Computed values

PBE gives La2AlPt3 [#166] (remark: doubtful: it includes the strain energy of another functional's geometry) a mixing energy relative to LaAl2 and LaPt2 in the Fd-3m structure of -124.8 meV atom⁻¹.